Simulation summary

Compound & Symmetry & Case & Method & Remark & Result \\
\hline
amorphous indium gallium oxide with an atomic In:Ga ratio of 1:1 & - & O atom (bonded to 1 In and 2 Ga; 1.79 Å from the defect) at an O vacancy with one H 2.4 Å away (charge -1; as H on metal; the missing O was bonded to 1 In and 2 Ga; the metals nearest to the vacant site are Ga at 1.3 Å, In at 1.9 Å, Ga at 2.2 Å, Ga at 3.6 Å and In at 3.6 Å) & r2SCAN meta-GGA & not checked against measurements; a learned potential made the glass; metals trap two of the electrons, and in HSE06 such forms are almost never as stable as charge +1; without the cell's charged background, about 0.2 eV higher per unit of positive charge; with the core hole its sign may differ & initial-state O 1s binding-energy shift (relative to its element's mean in the defect-free film) -0.07 eV; initial-state O 1s binding-energy shift (relative to the same atom without the defect) 0.35 eV \\
reaction Ni(CH2CHCH2)(Cp)* → Ni(cyclo[CCHCHCHCH])(CH2CHCH2)* + H* on Ni/Si-terminated NiSi(111) precovered with 1.9 (Cp) per nm² & - & periodic surface cell of 1.54 square nanometres & rev-vdW-DF2 & - & C-H distance in the transition state (breaking bond) 1.59 Å; magnitude of the transition state's imaginary frequency (rigid slab) 892 cm-1; net Bader charge on the adsorbate in the transition state -1.49 e; zero-point correction to the forward barrier -0.23 eV \\
cubic ZnS (F-43m) with Br/(Br+S) = 6.25% (1.6×10²¹ cm⁻³) & - & neutral dopants in a periodic supercell, undoped r2SCAN lattice parameters & r2SCAN meta-GGA & the same calculation in HSE06 missed its lab check & change from spin-orbit coupling in the optical effective mass (undoped host with as many electrons in rigid bands) 0.0 % \\
CO$_2$* → CO* + O* on Al/Ru-terminated RuAl(110) & - & - & harmonic transition-state theory on RPBE//rev-vdW-DF2 & - & log10 of the backward rate constant in s⁻¹ (300 °C, per site at unit coverages) -2.6; log10 of the reaction probability per collision from the gas (300 °C) -5.2 \\
Os & P6$_3$/mmc, no. 194 & freestanding 0.65 nm (0001) film, 3 atomic planes, ordered array of 7.7 H adatoms per nm² on the upper surface, at 300 K, current flow in the [1-100] direction & PBEsol on rescaled r2SCAN geometries & not checked against measurements & ballistic conductance per width (Fermi level shifted by -0.2 eV) 10.5 G₀/nm; ballistic conductance per width (Fermi level shifted by -0.1 eV) 11.0 G₀/nm; ballistic conductance per width (Fermi level shifted by +0.1 eV) 11.4 G₀/nm; ballistic conductance per width (Fermi level shifted by +0.2 eV) 11.4 G₀/nm \\
Cl at an interstitial site in amorphous In-Ga-Zn oxide (In:Ga:Zn = 2:1:2 at. ratio) & - & at a site where it relaxes in charge state -1 to a chloride ion with one Cl–Zn bond of 2.36 Å and two Cl–In bonds of 2.58 and 2.83 Å, Fermi level at the CBM, relative to ½Cl$_2$ & r2SCAN meta-GGA & a learned potential made the glass; not checked against measurements; one site in one model; includes a lasting rearrangement of the glass & formation energy (charge -1) -1.35 eV \\
amorphous-phase Y$_2$Si$_2$O$_7$ & - & one Kr atom, at one cell's bottleneck, in a ring of 2 Y, 3 Si and 5 O atoms, centred 1.69 Å from the nearest atom of the undisturbed glass, closest contact Kr to O 2.53 Å & PBE0-D3(BJ) on r2SCAN+rVV10 geometries & not checked against measurements; a learned potential made the glass; bonds of the glass change & barrier to permeation (highest point of the easiest path through the glass, relative to the free gas) 3.72 eV; barrier to diffusion (highest point of the easiest path through the glass, relative to the lowest site) 2.99 eV \\
Pbcn GeO$_2$ (110) slab model (α-PbO$_2$ prototype, 4 cation layers, no substrate) & - & planes indexed using lattice constants 4.3, 5.3, 4.8 Å, after adsorption of 2 HF on each face of the 33 Å² cell & r2SCAN+rVV10 & the same calculation in HSE06 missed its lab check; sensitive to the arrangement of H; the k-mesh can miss a band edge & ionisation energy (from the bulk band edge, mean of both faces) 8.60 eV \\
exchange reaction Ti(C$_2$H$_5$)$_2$F$_2$(g) + Zn(C$_2$H$_5$)$_2$(g) → Ti(C$_2$H$_5$)$_3$F(g) + Zn(C$_2$H$_5$)F(g) & - & - & collision-limit rate theory on r2SCAN-D4//ωB97X-D3(BJ) & not checked against measurements; no saddle was found, and the real rate may be far lower & log10 of an upper bound on the rate constant in cm³ molecule⁻¹ s⁻¹ (100 °C, high-pressure limit) -24.7; log10 of an upper bound on the rate constant in cm³ molecule⁻¹ s⁻¹ (200 °C, high-pressure limit) -21.5; log10 of an upper bound on the rate constant in cm³ molecule⁻¹ s⁻¹ (300 °C, high-pressure limit) -19.3; log10 of an upper bound on the rate constant in cm³ molecule⁻¹ s⁻¹ (400 °C, high-pressure limit) -17.8 \\
amorphous gallium zinc oxide with an atomic Ga:Zn ratio of 2:1 & - & Ga atom (bonded to 4 O; 3.13 Å from the defect) at interstitial H (charge +1; as a hydroxyl; nearest metals Zn at 2.3 Å, Ga at 2.4 Å, Ga at 2.9 Å, Zn at 3.0 Å and Ga at 3.1 Å) & LAK on r2SCAN geometries & such values missed their lab check; a learned potential made the glass; includes a lasting rearrangement of the glass & quadrupole coupling C_Q of ⁷¹Ga 21.5 MHz \\
O vacancy with added H and OH near the interface of SiO2 on Si(001) (model 3) & - & 0.4 Å deep in a-SiO$_2$, measured from interface 1 & HSE06 hybrid DFT & one site in one model; its depth differs with its charge & net spin moment (charge state 0) 0.00 μB \\
amorphous In-Zn oxide (In:Zn = 2:1) & - & Zn atom (bonded to 4 O; 2.61 Å from the defect) at interstitial H (charge -1; as a hydroxyl; nearest metals In at 2.4 Å, In at 2.5 Å, In at 2.6 Å, Zn at 2.6 Å and In at 2.9 Å) & r2SCAN meta-GGA & not checked against measurements; a learned potential made the glass; the structure isn't a minimum in HSE06; it may ionize in a larger cell; metals trap two of the electrons, and in HSE06 such forms are almost never as stable as charge +1; includes a lasting rearrangement of the glass; without the cell's charged background, about 0.2 eV higher per unit of positive charge; with the core hole its sign may differ & initial-state Zn 1s binding-energy shift (relative to its element's mean in the defect-free film) 0.20 eV; initial-state Zn 1s binding-energy shift (relative to the same atom without the defect) 0.40 eV \\
reaction Rh(EtCp)(cod)* → Rh(cyclo[CCH2CH2CHCHCH2CH2CH])(EtCp)* + H* on Rh(211) precovered with 7.9 O per nm² & - & 1.78 nm² cell, cod: 1,5-cyclooctadiene & rev-vdW-DF2 & this method missed its lab check on clean surfaces' barriers; the layer rearranges into a higher form than its reference, and a lower one may exist; it binds differently on the clean surface & energy of the transition state less that on the clean surface, both relative to the gas 2.12 eV \\
the transition state of the gas-phase abstraction Rh(C2H4)2(acac) + O → Rh(CH3C(O)CHC(CH2)O)(C2H4)2 + OH & - & triplet path; acac: acetylacetonate & ωB97X-D3(BJ) & - & C-H distance (breaking bond) 1.27 Å; C-H Mayer bond order (breaking bond) 0.59; O-H distance (forming bond) 1.25 Å; O-H Mayer bond order (forming bond) 0.46 \\
amorphous In-Ga-Zn oxide (In:Ga:Zn = 3:1:1) & - & H atom (neighbours In at 1.93 Å (which has 5 O), In at 1.99 Å (5 O); nearest O at 2.63 and 2.69 Å) at an O vacancy holding two H (charge +2; as one H on metal and a hydroxyl; the missing O was bonded to 3 In and 1 Zn; nearest metals In at 2.1 Å, In at 2.2 Å, Zn at 2.7 Å, In at 2.7 Å and Zn at 2.9 Å) & LAK on r2SCAN geometries & such values missed their lab check, which had only other elements; a learned potential made the glass; the sign means little, as η is near 1 & quadrupole coupling C_Q of ²H 0.031 MHz; field-gradient asymmetry η 0.94 \\
perovskite SrZrO$_3$:La,Li (1 La_Sr + 1 Li_Sr per 8 f.u.) & - & cell relaxed to zero stress, most favorable configuration found, in space group Pm, pseudocubic coordinate system with a ≤ b ≤ c & r2SCAN+rVV10 & not checked against measurements; includes local shifts around the defects & mean polar displacement of Zr along a 0.027 Å; mean polar displacement of Zr along b 0.000 Å; mean polar displacement of Zr along c 0.052 Å \\